When rhombohedral Mo1 S4 W1 (No. 160) (-1.2% (0001) biaxial strain) is calculated with PBE+D3(BJ), the hole effective mass (harmonic mean over directions) is 0.717 m0, the ΔE vs. the undeformed cell is 4.752 meV per atom and the mean in-plane stress σ∥ (positive = tensile) is -3.620 GPa.